1. C$_{30}$H$_{30}$CoF$_{6}$N$_{6}$O$_{2}$ [P-1, triclinic]: r²SCAN+rVV10 field gradient Vzz (Co) 11.9 ×10²¹ V/m², field gradient's asymmetry (Co) 0.70, quadrupole coupling size (Co) 121 MHz, highest NQR line (Co) 24.6 MHz, field gradient Vzz (O) 12.1 ×10²¹ V/m², field gradient's asymmetry (O) 0.83
2. Al$_{3}$GaRu$_{4}$ [Pmmm, orthorhombic]: DFT (r2SCAN) field gradient Vzz (Ga) 0.87 ×10²¹ V/m², field gradient's asymmetry (Ga) 0.30, quadrupole coupling size (Ga) 3.58 MHz, highest NQR line (Ga) 1.82 MHz
3. Ga$_{4}$In$_{3}$Pd$_{4}$ [Immm, orthorhombic]: DFT (r2SCAN) field gradient Vzz (Ga) -5.86 ×10²¹ V/m², field gradient's asymmetry (Ga) 0.14, quadrupole coupling size (Ga) 24.2 MHz, highest NQR line (Ga) 12.2 MHz
4. NiMgSc [I4mm, tetragonal]: DFT (r2SCAN) field gradient Vzz (Sc) 1.47 ×10²¹ V/m², field gradient's asymmetry (Sc) 0.00, quadrupole coupling size (Sc) 7.82 MHz, highest NQR line (Sc) 1.68 MHz, field gradient Vzz (Mg) -0.12 ×10²¹ V/m², field gradient's asymmetry (Mg) 0.00
5. Bi$_{3}$La$_{6}$Te$_{2}$Se [C2/m, monoclinic]: r²SCAN+rVV10 field gradient Vzz (Te) -2.86 ×10²¹ V/m², field gradient's asymmetry (Te) 0.38, field gradient Vzz (Se) 1.75 ×10²¹ V/m², field gradient's asymmetry (Se) 0.93
6. Ni$_{2}$ZrY [Amm2, orthorhombic]: DFT (r2SCAN) field gradient Vzz (Y) -2.89 ×10²¹ V/m², field gradient's asymmetry (Y) 0.90, field gradient Vzz (Zr) 2.75 ×10²¹ V/m², field gradient's asymmetry (Zr) 0.78, quadrupole coupling size (Zr) 11.7 MHz, highest NQR line (Zr) 3.21 MHz
7. IrRh$_{2}$CaC [P4/mmm, tetragonal]: DFT (r2SCAN) field gradient Vzz (C) -1.09 ×10²¹ V/m², field gradient's asymmetry (C) 0.00
8. La$_{2}$NTe [P4/nmm, tetragonal]: r²SCAN+rVV10 field gradient Vzz (N) -1.17 ×10²¹ V/m², field gradient's asymmetry (N) 0.00, quadrupole coupling size (N) 0.578 MHz, highest NQR line (N) 0.433 MHz, field gradient Vzz (Te) -1.11 ×10²¹ V/m², field gradient's asymmetry (Te) 0.00